According to DFT-r2SCAN, the silver gold sulfide AgAuS$_{4}$ [P2/c] has an ε$_{inf}$ of 11.9, an ionic dielectric constant of 2.28, an index of refraction (n) of 3.45, a refractive index anisotropy (Δn) of 1.248, an optical reflectivity at photon energies below E$_{g}$ of 0.303 and an optical polarizability of 23.5 Å³ per formula unit.
At the DFT-HSE06 level, Li$_{2}$CoGeS$_{4}$ [Pc] shows an ε$_{inf}$ of 4.70, an index of refraction (n) of 2.17, a refractive index anisotropy (Δn) of 0.055, an optical reflectivity at photon energies below E$_{g}$ of 0.136 and an optical polarizability of 20.9 Å³ per formula unit.
At the DFT-HSE06 level, Ca3WO6 [R-3] shows an ε$_{inf}$ of 3.51, an index of refraction (n) of 1.87, a refractive index anisotropy (Δn) of 0.036, an optical reflectivity at photon energies below E$_{g}$ of 0.092 and an optical polarizability of 15.1 Å³ per formula unit.
At the DFT-HSE06 level, the bismuth magnesium hafnium oxide Bi$_{2}$MgHfO$_{6}$ [R3] shows an ε$_{inf}$ of 4.91, an index of refraction (n) of 2.22, a refractive index anisotropy (Δn) of 0.046, an optical reflectivity at photon energies below E$_{g}$ of 0.143 and an optical polarizability of 18.3 Å³ per formula unit.